formula  system  theory  remark  quadrupole coupling C_Q of ¹⁷O [MHz]
amorphous InGaZnO4 (cooled at 270 K/ps)  O atom (bonded to 1 In and 2 Ga at 1.86 to 2.14 Å), defect-free, quenched sample 6  LAK on r2SCAN geometries  such values missed their lab check; a learned potential made the glass  4.44